Computed values

Zn3Ta2O8 (No. 15) by GGA-PBEsol → elastic shear modulus 43 GPa, modulus of elasticity 117 GPa
Fe2Zn (P-3m1) by r²SCAN → heat of formation 0.03 eV atom⁻¹
ZrCoSi(201) surface (No. 62) by r²SCAN → E_vac − E_F 3.89 eV
TlLuS2 (No. 166) by DD-r²SCANH with spin-orbit coupling → offset of the lowest direct gap above the band gap computed with DD-r²SCANH 1.56 eV